r2SCAN+rVV10 run on tetragonal Sc5GeTe4 (I4/m, no. 87), (110) slab finished: work function = 3.3 eV
r2SCAN+D4 run on hexagonal Au2Sb3 (P63/mmc, no. 194), (10-12) slab finished: surface energy = 0.5 J/m²